Mg₂Y₃Sc (space group P4/mmm), neutral scandium-on-magnesium antisite defect (Sc_Mg), 54-atom cell, from the pure elements
functional: r²SCAN+rVV10
E_f: 0.45 eV

W₂MoS₄Te₂, neutral sulfur monovacancy (V_S) (site 4 of 4) in a sheet, 27-atom cell, from the pure elements
functional: HSE06
remark: doubtful: it includes the strain energy of another functional's geometry
E_f: 3.56 eV

Ca₂Pd₃AgAs₄ (space group P-4m2), neutral arsenic-on-calcium antisite defect (As_Ca), 40-atom cell, from the pure elements
functional: r²SCAN+D3(BJ)-ATM+SOC
remark: doubtful: it includes the strain energy of another functional's geometry
E_f: 4.09 eV

Y2Pt3CuGe4 (space group P-4m2), neutral Y vacancy, 30-atom cell, from the pure elements
functional: mBEEF
remark: doubtful: it includes the strain energy of another functional's geometry
E_f: 4.42 eV

RhPt₂Cu₅ (space group I4/mmm), neutral copper-on-platinum antisite defect (Cu_Pt), 32-atom cell, from the pure elements
functional: HSE06
remark: doubtful: it includes the strain energy of another functional's geometry
E_f: 0.18 eV

Sn₃Ge₇Si₂ (space group Cm), neutral tin monovacancy (V_Sn) (site 2 of 3), 36-atom cell, from the pure elements
functional: MS0
remark: doubtful: it includes the strain energy of another functional's geometry
E_f: 2.71 eV

CsMg2Cd2As3 (space group Pmmm), neutral As interstitial, 32-atom cell, from the pure elements
functional: r2SCAN
E_f: 2.07 eV

RhCo₂Al₃ (space group P4/mmm), neutral rhodium monovacancy (V_Rh), 24-atom cell, from the pure elements
functional: SevenNet-0 (machine-learned potential)
E_f: 2.06 eV

TaNb₂WSe₈ (space group Imm2), neutral tungsten-on-niobium antisite defect (W_Nb), 24-atom cell, from the pure elements
functional: GAM
remark: doubtful: it includes the strain energy of another functional's geometry
E_f: 0.94 eV

LaYAsSb (space group R3m), neutral La-on-Y antisite, 28-atom cell, from the pure elements
functional: PBEsol
E_f: 0.10 eV

Ca₆Au₅Cu (space group C2/m), neutral copper-on-gold antisite defect (Cu_Au) (site 3 of 3), 36-atom cell, from the pure elements
functional: SCAN+rVV10
remark: doubtful: it includes the strain energy of another functional's geometry
E_f: 1.77 eV

Sc₅AlN₆ (space group Pmmm), neutral oxygen in an interstitial position (Oᵢ), 48-atom cell, from the pure elements
functional: HSE06
remark: doubtful: it includes the strain energy of another functional's geometry
E_f: 0.02 eV